At the HSE06 hybrid DFT level, Li6SnSi2F18 [P3] shows an energy relative to the composition-weighted average of Li2SnF6 and Li2SiF6 in their P321 forms of 3.029 meV atom⁻¹.